Calculated properties

HSE06 gives neutral selenium on the boron site in BPSe<sub>4</sub> (I-4, #82) (supercell size: 30 atoms, reference: pure elements) (remark: doubtful: it includes the strain energy of another functional's geometry) a defect formation energy of 3.12 eV. r2SCAN predicts that neutral antimony on the cobalt site in Co<sub>4</sub>SnSb<sub>12</sub> (cobalt tin antimonide) (Im-3, #204) (supercell size: 34 atoms, reference: pure elements) (remark: doubtful) has a defect formation energy of 2.97 eV.